Calculated properties

When the TaO2 (110) surface (#88) (10.2 Å slab) is calculated with SG4, the work function φ is 3.54 eV.
We ran HSE06 on the Ag2Al (100) surface (#15) (14.2 Å slab) (remark: doubtful) and found that its work function φ is 4.12 eV.